With PBE, we obtain for TiMnOsSi (space group F-43m) a magnetic moment of 0.2 μB/atom. With HSE06, we obtain for BaAl2Se4 (space group Cccm, #66) a magnetic moment of 0.0 μB/atom.